Computed values

PBEsol run on TaSSe, sheet, +3% uniaxial strain along a shortest lattice vector finished: density of states within about 0.2 eV of the Fermi energy = 0.795 states/eV per atom, E_strained − E_unstrained = 7.865 meV per atom, 2D uniaxial stress σ (positive in tension) = 2.671 N/m
r2SCAN run on orthorhombic RuPt₄NiSi₄ (Amm2), +1% strain along the [100] axis, no transverse cell relaxation finished: density of states within about 0.2 eV of the Fermi energy = 0.470 states/eV per atom, E_strained − E_unstrained = 1.633 meV per atom, axial stress under uniaxial loading (tensile positive) = 3.487 GPa
r2SCAN run on trigonal SbGa₃N₂P₂ (P3m1), with the lattice vectors of SbAl₃N₂P₂ finished: density of states within about 0.2 eV of the Fermi energy = 0.180 states/eV per atom
LDA run on α-molybdenum monoboride, uniaxial [001] strain of +3% finished: density of states within about 0.2 eV of the Fermi energy = 0.356 states/eV per atom
PBEsol run on SrTiNiAs2 (I-4m2) finished: density of states within about 0.2 eV of the Fermi energy = 0.231 states/eV per atom
PBEsol run on tetragonal ordered CdS₀.₂₅Se₀.₅Te₀.₂₅ (P4/mmm), pressurized to 1.5 GPa finished: density of states within about 0.2 eV of the Fermi energy = 0.199 states/eV per atom
r2SCAN run on orthorhombic Fe₂Ni (Immm) (remark: doubtful: it relaxed to a cell whose proportions differ from the given one's by over 8%) finished: density of states within about 0.2 eV of the Fermi energy = 0.542 states/eV per atom, average Fermi velocity = 4.544 10⁵ m/s, DOS spin polarization near EF = -53.31 %, G_Hill = 73.53 GPa, modulus of elasticity (Hill average) = 194.9 GPa, maximum site-projected spin moment = 2.969 μB
PBEsol run on orthorhombic LaAgInGa₂ (Imm2) finished: density of states within about 0.2 eV of the Fermi energy = 0.262 states/eV per atom
r2SCAN run on tetragonal V₂Pd₃ (I4/mmm), +3% strain along the [110] axis, no transverse cell relaxation finished: density of states within about 0.2 eV of the Fermi energy = 0.998 states/eV per atom, E_strained − E_unstrained = 9.419 meV per atom, axial stress under uniaxial loading (tensile positive) = 7.232 GPa
optB88-vdW run on hexagonal ordered Ta₀.₅Nb₀.₅C (P6̄m2) finished: density of states within about 0.2 eV of the Fermi energy = 0.400 states/eV per atom
SCAN run on orthorhombic Ta₅Ni (Cmmm) finished: density of states within about 0.2 eV of the Fermi energy = 0.909 states/eV per atom
vdW-DF-cx run on tetragonal RhPdAs (P4/nmm), uniaxial [100] strain of +0.8% finished: density of states within about 0.2 eV of the Fermi energy = 0.148 states/eV per atom
vdW-DF-cx run on orthorhombic MoRuCoSi₃ (Pmm2) finished: density of states within about 0.2 eV of the Fermi energy = 0.477 states/eV per atom
vdW-DF2 run on ZnBi (Pmma) finished: density of states within about 0.2 eV of the Fermi energy = 0.464 states/eV per atom
r2SCAN run on tetragonal LaO₂ (I4₁/amd) (remark: doubtful: a missing or small moment may come from starting with too little spin, or none) finished: density of states within about 0.2 eV of the Fermi energy = 1.433 states/eV per atom, energy per atom referenced to the C2/m structure = 566.4 meV per atom
PBEsol run on tetragonal Ag₃BiSe₄ (I4̄2m), +2.4% biaxial strain parallel to (001) finished: density of states within about 0.2 eV of the Fermi energy = 0.599 states/eV per atom, E_strained − E_unstrained = 2.637 meV per atom, avg. in-plane stress (+ = tension) = 0.650 GPa